Calculated properties

MACE-MPA-0 (machine-learned potential) predicts that neutral H at an interstitial site in La4As2SbBi (P2/m) (supercell size: 32 atoms, reference: pure elements) has a formation energy of 0.14 eV.

r²SCAN gives KC2N2I (C2/m) a cell parameter a of 7.359 Å, a unit cell dimension b of 4.519 Å, a cell length c of 9.030 Å, a crystal density of 2.415 g/cc, an average nearest-neighbor distance of 1.633 Å and a mean I–neighbor distance (2 nearest neighbors) of 2.273 Å.

HSE12s predicts that cerium disulfide (CeS2) (Fm-3m) has a calculated band gap Eg of 1.77 eV.

TM predicts that Ta2Al (I4_1/amd) has a N(E) within ~0.4 eV of EF of 0.512 states/eV per atom.

PBEsol gives the (11-20) surface of Hf4C2SiGe (P-6m2) (8.1 Å film) a N(E) within ~0.2 eV of EF of 0.515 states/eV per atom.

HSE12s gives a (001) slab of iridium diboride (IrB2) (Pmmn) (8.0 Å thick film) a work function φ of 4.29 eV.

LDA gives a Rh substitutional on Ga in gallium(III) antimonide (GaSb) (1 of 16 replaced) (remark: doubtful: it includes the strain energy of another functional's geometry) an energy of substitution of 1.63 eV.

r2SCAN-L gives a La substitutional on Y (14-fold site) in MgY4Zn2Al (R-3m) (1 of 16 replaced) (remark: doubtful: it includes the strain energy of another functional's geometry) an energy of substitution of 0.24 eV.

PBEsol gives the (0001) surface of Pt2In3 (P-3m1) (5.5 Å film) (remark: doubtful) a work function φ of 4.33 eV.

HISS predicts that a (11-20) slab of CaPtGa (P-6m2) (8.6 Å thick film) has a N(E) within ~0.2 eV of EF of 0.484 states/eV per atom.

optB88-vdW gives a (11-20) slab of CoPt3 (R-3m) (6.8 Å thick film) a work function φ of 4.95 eV.

OFR2 predicts that a neutral N-on-Al antisite in Hf2AlN MAX phase (P63/mmc) (32-atom cell, from the pure elements) (remark: doubtful: it includes the strain energy of another functional's geometry) has a formation energy of 0.97 eV.